Computed values

Within r²SCAN+rVV10, TlSc$_{3}$O (#221) is found to have a magnetic moment per atom of 0.00 μB per atom.

Within r²SCAN+rVV10, MgCu$_{2}$GeTe$_{4}$ (#121) is found to have a density ρ of 5.43 g/cm^3, a formation energy with respect to competing phases of 31 meV per atom and an atomization energy per atom of 3.31 eV atom⁻¹.

Ag$_{8}$Hf$_{4}$TaO$_{32}$P$_{7}$ (#1) was studied in r²SCANh, where its magnetic moment per atom equals 0.00 μB per atom.

Within r²SCAN+rVV10, the (1 1 0) face of MgSr$_{2}$TeO$_{6}$ (#12) (remark: may be polar) is found to have a surface energy γ of 2.28 J/m².

PtCsGe (#194) was studied in DFT-r2SCAN, where its magnetic moment per atom equals 0.00 μB per atom.

MgSi$_{2}$B$_{2}$O$_{8}$ (#2) was studied in DFT-HSE06, where its theoretical lowest direct bandgap equals 6.69 eV.

Within r²SCAN+rVV10, Al$_{3}$Ga$_{2}$Ca$_{2}$Ba (#194) is found to have a bulk modulus K of 50 GPa.

Within DFT-r2SCAN, the (010) surface of Cr2B (Fddd) is found to have a surface energy γ of 3.12 J/m².

Within DFT-r2SCAN, the (111) surface of ZrNbCo4 (F-43m) is found to have a surface energy γ of 2.51 J/m².

Within DFT-r2SCAN, SnRu$_{2}$ (#62) is found to have a magnetic moment per atom of 0.00 μB per atom.

IrRb$_{4}$O$_{4}$ (#12) was studied in DFT-r2SCAN, where its largest site-resolved magnetic moment equals 1.17 Bohr magnetons, its μ$_{0M}$ equals 0.00 T and its energy of the lowest non-ferromagnetic order relative to the ferromagnetic state equals -2 meV per magnetic atom.

ordered CdTe$_{0.75}$Se$_{0.25}$ (#121) was studied in r²SCAN+rVV10, where its E$_{form}$ equals -0.56 eV atom⁻¹.

Within DFT-r2SCAN, Pb$_{2}$Fe (#140) is found to have a largest site-resolved magnetic moment of 3.04 Bohr magnetons, a μ$_{0M}$ of 0.48 T, an absolute spin polarisation at the Fermi level of 31 % and an energy of the lowest non-ferromagnetic order relative to the ferromagnetic state of 65 meV per magnetic atom.

Within r²SCAN0, Zr$_{4}$CrCa$_{23}$O$_{32}$ (#10) (remark: the magnetic order is undecided) is found to have a magnetic moment per atom of 0.07 μB per atom.

Dy₂RuCd₂ (I4/mmm) was studied in DFT-r2SCAN, where its shear modulus equals 33 GPa and its elastic modulus equals 87 GPa.

Within r²SCAN+rVV10, interstitial Li in MgCdTe2 (P-4m2) is found to have a relaxation volume Ω$_{rel}$ of an interstitial lithium atom of 19.6 Å^3 and a total magnetic moment of the cell with one extra Li atom relative to the pristine cell of 0.00 Bohr magnetons.